Computed values

the reactant complex for MoCl5 + Si(NH2)4 → Mo(NHSi(NH2)3)Cl4 + HCl in the gas phase (doublet; second reactant: a molecular model of an amino group; surface modeled: silicon nitride) was studied in ωB97X-D3(BJ), where its d(H–Cl) for the bond formed by the reaction equals 2.66 Å and its MBO(H–Cl) for the bond formed during the reaction equals 0.00.
the gas-phase reaction MoCl5 + SiH(OSiH3)3 → Mo(Si(OSiH3)3)Cl4 + HCl (second reactant: a molecular model of a hydride; surface modeled: silica) was studied in ωB97X-D3(BJ), where its length of the newly formed H–Cl bond in the second product equals 1.28 Å and its H–Cl Mayer bond order in the second product (new bond) equals 0.99.
the first-order saddle point on the gas-phase protolysis pathway from RhCl3 + N2H4 to Rh(NH2NH)Cl2 + HCl (singlet path) was studied in ωB97X-D3(BJ), where its forming H–Cl bond length equals 1.46 Å and its forming-bond H-Cl Mayer BO equals 0.66.
the transition state of the gas-phase reaction WCl5 + Si(OH)(OSiH3)3 → W(OSi(OSiH3)3)Cl4 + HCl (doublet path; second reactant: a molecular model of a lone silanol; surface modeled: silica) was studied in ωB97X-D3(BJ), where its forming H–Cl bond length equals 1.49 Å and its forming-bond H-Cl Mayer BO equals 0.60.
the transition state of the gas-phase protolysis WOCl4 + H2O2 → WO(OOH)Cl3 + HCl (singlet path) was studied in ωB97X-D3(BJ), where its forming H–Cl bond length equals 1.49 Å and its forming-bond H-Cl Mayer BO equals 0.59.
the gas-phase transition state leading from HCl and cyclic OSiH2OSiH2OSiH2 to HOSiH2OSiH2OSiH2Cl (singlet path; second reactant: a molecular model of a siloxane ring of three Si; surface modeled: silica) was studied in ωB97X-D3(BJ), where its H-Cl distance (breaking bond) equals 1.83 Å, its MBO of the breaking H–Cl bond equals 0.30, its Si-O distance (breaking bond) equals 1.80 Å, its MBO of the breaking Si–O bond equals 0.72, its forming H–O bond length equals 1.03 Å and its forming-bond H-O Mayer BO equals 0.70.
the first-order saddle point on the gas-phase protolysis pathway from GeCl4 + HI to GeCl3I + HCl (singlet path) was studied in ωB97X-D3(BJ), where its forming H–Cl bond length equals 1.49 Å and its forming-bond H-Cl Mayer BO equals 0.53.
Within ωB97X-D3(BJ), the transition state (WCl5 + SiH(OSiH3)3 → W(Si(OSiH3)3)Cl4 + HCl, gas phase) (doublet path; second reactant: a molecular model of a hydride; surface modeled: silica) (remark: another of the model's groups binds in the highest saddle, which may lie too low) is found to have a forming H–Cl bond length of 1.36 Å and a forming-bond H-Cl Mayer BO of 0.70.